monoclinic Na₂HOBr (space group P2₁/m), (010) surface plane, 3.7 Å thick layer
functional: DFT (PBEsol)
remark: doubtful: this method may have relaxed the cell to another structure than the given one
surface energy γ: 0.29 J/m^2

cubic ScIrBi (space group F-43m), (110) surface plane, 11.3 Å thick layer
functional: DFT-LDA
surface energy γ: 1.36 J/m^2

Ca2Ni (space group Pnma), (010) surface, 7.9 Å film
functional: r2SCAN meta-GGA
surface energy γ: 0.78 J/m^2

trigonal Co₂Ag₃Cu (space group P3m1), (11-20) surface plane, 6.7 Å thick layer
functional: r2SCAN meta-GGA
surface energy γ: 1.14 J/m^2

Pt4Ag5 (space group I4/mmm), (110) surface, 12.0 Å film
functional: r2SCAN+SOC
remark: doubtful: it includes the strain energy of another functional's geometry
surface energy γ: 1.74 J/m^2

hexagonal Ag₂V₃S₆Te (space group P-62m), (10-10) surface plane, 4.7 Å thick layer
functional: r2SCAN meta-GGA
surface energy γ: 0.98 J/m^2

wurtzite CdO, (11-20) surface plane, 3.6 Å thick layer
functional: PBEsol+D3
surface energy γ: 1.10 J/m^2
expt.: CdO (Fm-3m): mean surface energy 0.5 J/m² (rough surface enthalpy from heat of dissolution of powder, heat of solution calorimetry)

Pb3SeTe2 (space group C2/c), (010) surface, 6.7 Å film
functional: PET-OMat-S (machine-learned potential)
surface energy γ: 0.45 J/m^2